DFT results

rVV10 gives a neutral selenium-on-sulfur antisite defect (Se(S)) (site 2 of 5) in TiMo3S5Se3 (Cm) (24-atom cell) a density of states within about 0.4 eV of the Fermi energy of 0.332 states/eV per atom.
DFT (PBEsol) predicts that a copper atom occupying a nickel lattice site (Cu(Ni)) (site 3 of 4) in Fe2CoPt7Ni4 (P4mm) (12.5% Cu) has a density of states within about 0.4 eV of the Fermi energy of 1.218 states/eV per atom, a spin polarisation of the electronic states near the Fermi level of -32.53 %, a total magnetization of the cell of 24.36 μB and a maximum site-projected spin moment of 2.914 μB.